triclinic Cs2PbO2 (P-1)
functional: r2SCAN+rVV10
band gap pressure coefficient: 12.8 meV/GPa
theoretical volume deformation potential of the band gap a_V: -0.27 eV
theoretical volume deformation potential of the minimum direct band gap: -0.27 eV
K: 21.3 GPa

monoclinic K2Te2O5 (P2_1/c)
functional: DFT-r2SCAN
band gap pressure coefficient: -55.5 meV/GPa
theoretical volume deformation potential of the band gap a_V: 1.76 eV
theoretical volume deformation potential of the minimum direct band gap: 1.56 eV
K: 31.7 GPa

rhombohedral LiAuF6 (R-3)
functional: DFT-r2SCAN
band gap pressure coefficient: -4.4 meV/GPa
theoretical volume deformation potential of the band gap a_V: 0.11 eV
theoretical volume deformation potential of the minimum direct band gap: -0.35 eV
K: 24.4 GPa

SnF3 (Fm-3m)
functional: DFT-r2SCAN
band gap pressure coefficient: -117 meV/GPa
theoretical volume deformation potential of the band gap a_V: 6.42 eV
theoretical volume deformation potential of the minimum direct band gap: 6.59 eV
K: 54.7 GPa

cubic Cs2NaCuF6 (Fm-3m)
functional: DFT-r2SCAN
band gap pressure coefficient: 3.1 meV/GPa
theoretical volume deformation potential of the band gap a_V: -0.13 eV
theoretical volume deformation potential of the minimum direct band gap: -0.17 eV
volume scaling exponent of the magnetic moment: 0.02
K: 43.2 GPa

C-type VP3O9 (Cc)
functional: r2SCAN+U
band gap pressure coefficient: -8.0 meV/GPa
theoretical volume deformation potential of the band gap a_V: 0.45 eV
theoretical volume deformation potential of the minimum direct band gap: 0.45 eV
volume scaling exponent of the magnetic moment: 0.01
K: 55.6 GPa

HfTiFe2Rh2Al2 (P-4m2)
functional: DFT-r2SCAN
band gap pressure coefficient: 3.7 meV/GPa
theoretical volume deformation potential of the band gap a_V: -0.75 eV
theoretical volume deformation potential of the minimum direct band gap: -0.84 eV
K: 205 GPa

orthorhombic Cs2RbAlAs2 (Ibam)
functional: r2SCAN+rVV10
band gap pressure coefficient: 196 meV/GPa
theoretical volume deformation potential of the band gap a_V: -3.39 eV
theoretical volume deformation potential of the minimum direct band gap: -3.39 eV
K: 17.3 GPa

tetragonal Tl2CdGeS4 (I-42m)
functional: r2SCAN+rVV10
band gap pressure coefficient: -69.7 meV/GPa
theoretical volume deformation potential of the band gap a_V: 2.43 eV
theoretical volume deformation potential of the minimum direct band gap: 2.43 eV
K: 34.9 GPa

hexagonal GaVO3 (P6_3/mmc)
functional: r2SCAN+U
band gap pressure coefficient: -6.7 meV/GPa
theoretical volume deformation potential of the band gap a_V: 1.46 eV
theoretical volume deformation potential of the minimum direct band gap: 1.46 eV
volume scaling exponent of the magnetic moment: 0.08
K: 216 GPa

triclinic C17H12ClNO (P-1)
functional: r2SCAN+rVV10
band gap pressure coefficient: -63.6 meV/GPa
theoretical volume deformation potential of the band gap a_V: 0.69 eV
theoretical volume deformation potential of the minimum direct band gap: 0.54 eV
K: 10.9 GPa

trigonal Hg2ZnS3 (P3m1)
functional: DFT-r2SCAN
band gap pressure coefficient: 25.8 meV/GPa
theoretical volume deformation potential of the band gap a_V: -1.61 eV
theoretical volume deformation potential of the minimum direct band gap: -1.61 eV
K: 62.4 GPa

triclinic RbSb2(PO4)(SO4)2 (P-1)
functional: DFT-r2SCAN
band gap pressure coefficient: 13.6 meV/GPa
theoretical volume deformation potential of the band gap a_V: -0.36 eV
theoretical volume deformation potential of the minimum direct band gap: -0.61 eV
K: 26.5 GPa

C6H4N3NaO3S (P21/c)
functional: r2SCAN+rVV10
band gap pressure coefficient: -106 meV/GPa
theoretical volume deformation potential of the band gap a_V: 1.29 eV
theoretical volume deformation potential of the minimum direct band gap: 1.23 eV
K: 12.2 GPa

C7H9Br4NTi (Aea2)
functional: r2SCAN+rVV10
band gap pressure coefficient: -35.7 meV/GPa
theoretical volume deformation potential of the band gap a_V: 0.37 eV
theoretical volume deformation potential of the minimum direct band gap: 0.30 eV
K: 10.3 GPa

orthorhombic CaSO3 (Ama2)
functional: DFT-r2SCAN
band gap pressure coefficient: 2.6 meV/GPa
theoretical volume deformation potential of the band gap a_V: -0.17 eV
theoretical volume deformation potential of the minimum direct band gap: -0.14 eV
K: 67.0 GPa

tetragonal RuGa3 (P4_2/mnm)
functional: DFT-r2SCAN
band gap pressure coefficient: -11.5 meV/GPa
theoretical volume deformation potential of the band gap a_V: 1.40 eV
theoretical volume deformation potential of the minimum direct band gap: -0.49 eV
K: 121 GPa

monoclinic SrPd2F6 (C2/m)
functional: r2SCAN+rVV10
band gap pressure coefficient: 14.2 meV/GPa
theoretical volume deformation potential of the band gap a_V: -0.37 eV
theoretical volume deformation potential of the minimum direct band gap: 0.54 eV
K: 26.1 GPa

hexagonal Sr3V2O3S4 (P6_3)
functional: DFT-r2SCAN
band gap pressure coefficient: -12.8 meV/GPa
theoretical volume deformation potential of the band gap a_V: 0.69 eV
theoretical volume deformation potential of the minimum direct band gap: 0.81 eV
volume scaling exponent of the magnetic moment: 0.13
K: 53.9 GPa

AuTeBr8 (P-1)
functional: r2SCAN+rVV10
band gap pressure coefficient: -35.5 meV/GPa
theoretical volume deformation potential of the band gap a_V: 0.44 eV
theoretical volume deformation potential of the minimum direct band gap: 0.34 eV
K: 12.3 GPa

CH5ClNO3PZn (P21/c)
functional: r2SCAN+rVV10
band gap pressure coefficient: 74.6 meV/GPa
theoretical volume deformation potential of the band gap a_V: -2.48 eV
theoretical volume deformation potential of the minimum direct band gap: -2.34 eV
K: 33.3 GPa

rhombohedral Ba3(BO3)2 (R-3c)
functional: DFT-r2SCAN
band gap pressure coefficient: 107 meV/GPa
theoretical volume deformation potential of the band gap a_V: -5.64 eV
theoretical volume deformation potential of the minimum direct band gap: -6.49 eV
K: 52.7 GPa

triclinic BaAu2F12 (P1)
functional: r2SCAN+rVV10
band gap pressure coefficient: -71.3 meV/GPa
theoretical volume deformation potential of the band gap a_V: 1.45 eV
theoretical volume deformation potential of the minimum direct band gap: 1.45 eV
K: 20.4 GPa

orthorhombic CsHBrCl (Ima2)
functional: r2SCAN+rVV10
band gap pressure coefficient: 199 meV/GPa
theoretical volume deformation potential of the band gap a_V: -2.68 eV
theoretical volume deformation potential of the minimum direct band gap: -2.68 eV
K: 13.5 GPa

rhombohedral KInS2 (R-3m)
functional: DFT-r2SCAN
band gap pressure coefficient: 103 meV/GPa
theoretical volume deformation potential of the band gap a_V: -5.16 eV
theoretical volume deformation potential of the minimum direct band gap: -5.28 eV
K: 50.1 GPa

orthorhombic Ba5(BO3)3(CN) (C222_1)
functional: DFT-r2SCAN
band gap pressure coefficient: -19.6 meV/GPa
theoretical volume deformation potential of the band gap a_V: 1.29 eV
theoretical volume deformation potential of the minimum direct band gap: 1.36 eV
K: 66.0 GPa

cubic KCaCl3 (Pm-3m)
functional: r2SCAN+rVV10
band gap pressure coefficient: 77.6 meV/GPa
theoretical volume deformation potential of the band gap a_V: -2.22 eV
theoretical volume deformation potential of the minimum direct band gap: -2.16 eV
K: 28.6 GPa

triclinic C16H12AgClN2O4S (P-1)
functional: r2SCAN+rVV10
band gap pressure coefficient: -53.4 meV/GPa
theoretical volume deformation potential of the band gap a_V: 0.70 eV
theoretical volume deformation potential of the minimum direct band gap: 0.67 eV
K: 13.0 GPa

monoclinic Sr2HgO2Br2 (C2/m)
functional: DFT-r2SCAN
band gap pressure coefficient: 52.8 meV/GPa
theoretical volume deformation potential of the band gap a_V: -2.31 eV
theoretical volume deformation potential of the minimum direct band gap: -3.19 eV
K: 43.8 GPa

Ag3RhF6 (P21/c)
functional: DFT-r2SCAN
band gap pressure coefficient: 5.0 meV/GPa
theoretical volume deformation potential of the band gap a_V: -0.26 eV
theoretical volume deformation potential of the minimum direct band gap: -0.26 eV
K: 52.2 GPa

trigonal BaInAlF6 (P3m1)
functional: DFT-r2SCAN
band gap pressure coefficient: 46.9 meV/GPa
theoretical volume deformation potential of the band gap a_V: -2.15 eV
theoretical volume deformation potential of the minimum direct band gap: -0.48 eV
K: 45.7 GPa

orthorhombic Na2S5 (Pnma)
functional: DFT-r2SCAN
band gap pressure coefficient: -23.6 meV/GPa
theoretical volume deformation potential of the band gap a_V: 0.46 eV
theoretical volume deformation potential of the minimum direct band gap: 0.41 eV
K: 19.7 GPa